Simulation summary

At the HSE06+D3(BJ) level, the (110) surface of zinc-blende ZnS in F-43m (9.5 Å film) shows a calculated E$_{g}$^dir of 3.663 eV. When bulk ZnS (zincblende, F-43m) is measured, the band gap is 3.7 eV (300 K).